Computed values

Within r²SCAN, the Cd2SeTe(100) surface (P4/nmm) (film thickness 6.2 Å) is found to have a computed band gap of 0.00 eV.
HfSn2Se6 (R-3) was studied in rVV10 (remark: doubtful: it relaxed to a cell whose proportions differ from the given one's by over 8%), where its computed band gap equals 0.00 eV.
Within WC, a (110) film of W3GeSi5 (about 9 Å thick, with Pt for the outermost Ge) is found to have a computed band gap of 0.00 eV.
Within r²SCAN, epsilon-Ti2N (P42/mnm) is found to have a computed band gap of 0.00 eV.
KNa2YBr5Cl (P1) was studied in PBEsol, where its computed band gap equals 4.52 eV.
the ZrTiAs2(11-20) surface (R3m) (film thickness 5.5 Å) was studied in PBEsol+DMFT, where its computed band gap equals 0.00 eV.
Zn3Sb2O6 (P21/c) was studied in DD-RSH-CAM, where its computed band gap equals 5.19 eV.
Within PBEsol, AgCuTl2Cl6 (I4/mmm) is found to have a computed band gap of 0.00 eV.